Simulation summary

Y2CuGe4O12 in P-1 was studied in r2SCAN+U+rVV10 (remark: the magnetic order is undecided), where its maximum atomic magnetic moment μ_max equals 0.74 μB, its magnetization equals 0.05 T and its E(lowest non-FM order) − E(FM) equals 0.0 meV per magnetic atom.
the sodium gadolinium chloride Na₃GdCl₆ in R3̄ was studied in r2SCAN+rVV10 (remark: the magnetic order is undecided), where its maximum atomic magnetic moment μ_max equals 6.95 μB, its magnetization equals 0.31 T and its E(lowest non-FM order) − E(FM) equals 0.0 meV per magnetic atom.
Experimentally, LaCo4B (P6/mmm) has a saturation moment per atom of 0.533 μB (CeCo4B type). Within r²SCAN, the lanthanum cobalt boride LaCo₄B in P6/mmm is found to have a maximum atomic magnetic moment μ_max of 1.93 μB, a magnetization of 0.64 T and a modulus of the electron spin polarization P(E_F) of 42 %.
Within r²SCAN, the lanthanum gadolinium oxide La₃GdO in Pm3̄m is found to have a maximum atomic magnetic moment μ_max of 7.86 μB, a magnetization of 0.00 T, a modulus of the electron spin polarization P(E_F) of 0.00 % and an E(lowest non-FM order) − E(FM) of -133 meV per magnetic atom.
spinel cobalt gallate was studied in r2SCAN+U, where its maximum atomic magnetic moment μ_max equals 2.52 μB, its magnetization equals 0.00 T and its E(lowest non-FM order) − E(FM) equals -9 meV per magnetic atom.
Within r2SCAN+U+rVV10, the copper cobalt oxide Cu₂CoO₄ in Fd3̄m is found to have a maximum atomic magnetic moment μ_max of 2.27 μB, a magnetization of 0.17 T, a modulus of the electron spin polarization P(E_F) of 12 % and an E(lowest non-FM order) − E(FM) of -110 meV per magnetic atom.
Within r²SCAN, the manganese cobalt silicide Mn₃CoSi₄ in R3 is found to have a maximum atomic magnetic moment μ_max of 2.10 μB, a magnetization of 0.79 T, a modulus of the electron spin polarization P(E_F) of 58 % and an E(lowest non-FM order) − E(FM) of 34 meV per magnetic atom.
Within r²SCAN, the manganese iron phosphide MnFeP₂ in Pmc2₁ is found to have a maximum atomic magnetic moment μ_max of 2.03 μB, a magnetization of 0.00 T, a modulus of the electron spin polarization P(E_F) of 0.00 % and an E(lowest non-FM order) − E(FM) of -63 meV per magnetic atom.
tetragonal antiperovskite Cr₃AsN was studied in r²SCAN (remark: the magnetic order is undecided), where its maximum atomic magnetic moment μ_max equals 2.56 μB, its magnetization equals 0.21 T, its modulus of the electron spin polarization P(E_F) equals 13 % and its E(lowest non-FM order) − E(FM) equals -255 meV per magnetic atom.
Sc5Co in Cmcm was studied in r²SCAN, where its maximum atomic magnetic moment μ_max equals 1.14 μB, its magnetization equals 0.18 T, its modulus of the electron spin polarization P(E_F) equals 53 % and its E(lowest non-FM order) − E(FM) equals 7 meV per magnetic atom.
the scandium nickel hydride ScNiH₃ in Cmcm was studied in r²SCAN (remark: the magnetic order is undecided), where its maximum atomic magnetic moment μ_max equals 0.49 μB, its magnetization equals 0.20 T, its modulus of the electron spin polarization P(E_F) equals 41 % and its E(lowest non-FM order) − E(FM) equals 2 meV per magnetic atom.
Fe2Co13 in I4/mmm was studied in r²SCAN, where its maximum atomic magnetic moment μ_max equals 3.03 μB, its magnetization equals 2.15 T, its modulus of the electron spin polarization P(E_F) equals 65 % and its E(lowest non-FM order) − E(FM) equals 40 meV per magnetic atom.